Calculated properties

amorphous As50P9Sb9S32 by r²SCAN+rVV10 (remark: a learned potential made the glass; this method failed its lab check; its conductivities tend to be low) → κAF at room temperature 0.164 W/(m·K), thermal diffusivity at room temperature 0.112 mm²/s
amorphous Si₀.₅₇Ca₀.₄₃O₁.₅₇ by r²SCAN+rVV10 (remark: a learned potential made the glass; this method failed its lab check; its conductivities tend to be low) → κAF at room temperature 0.816 W/(m·K), thermal diffusivity at room temperature 0.413 mm²/s